* Zr$_3$C$_2$ (space group C2/m), no spin: r²SCAN formation energy -0.82 eV per atom
* CrB-type SrSi (space group Cmcm): r²SCAN+rVV10 elongation of the equilibrium shape 1.18, flatness of the equilibrium shape 1.21, share of the equilibrium shape on its main form of face 65 %, mean surface energy of the equilibrium shape 0.67 J/m², formation energy of a 5 nm particle -0.407 eV per atom, sphericity of the equilibrium shape 0.86
* LiTbSe$_2$ (space group R-3m): r²SCAN energy of the cheapest swap of two unlike atoms 0.71 eV
* Mn$_3$WO$_6$ (space group R-3): HSE06 formation energy -2.05 eV per atom
* ilmenite-type TiSnO3 (space group R-3): r²SCAN+U+rVV10 shear modulus 30 GPa, Young's modulus 73 GPa
* SrSnS$_3$ (space group Pnma): r²SCAN formation energy -1.30 eV per atom
* thortveitite-type In$_2$Si$_2$O$_7$: DD-RSH-CAM with spin-orbit coupling calculated excess of the least direct gap over the band gap by DD-RSH-CAM 0.19 eV
* Sr4Mg3CdCo4(PO4)8 (space group P1): r²SCAN+U bulk modulus 93 GPa
* Al5Sb3Te3 (space group Cm): the study of doping limits (r²SCAN+rVV10, against HSE06's band edges) p-type doping limit above the valence-band top -0.14 eV, n-type doping limit below the conduction-band bottom 0.36 eV, lower doping limit -0.14 eV
* Tl$_2$Ti$_4$(NO$_4$)(PO$_4$)$_5$ (space group C2): HSE06 magnetic moment 0.00 μB per atom
* In$_2$GeSe (space group I-42d): DD-r²SCANH with spin-orbit coupling calculated band gap 0.44 eV
* VMo4Si3 (space group I4/mcm): r²SCAN formation energy -0.48 eV per atom
* AgCu$_2$PS$_4$ (space group Pmn2$_1$): a search for surface states (r²SCAN) (remark: may differ on a face or cut of like energy) calculated reach of empty surface states into the gap 0.00 eV, calculated reach of filled surface states into the gap 0.00 eV, calculated part of the gap that surface states fill 0.00 eV
* Lu$_2$Mo$_4$O$_{15}$ (space group P-1): r²SCAN+U formation energy -2.46 eV per atom
* ErTaO$_4$ (space group C2/c): r²SCAN (remark: 4f moments left out) magnetic moment 0.00 μB per atom
* Hf$_4$NiGa (space group P4/mcc): r²SCAN volume 18.7 Å³ per atom